DFT results

V2SnO6 (space group #15) by GGA-PBEsol => formation energy -2.1 eV per atom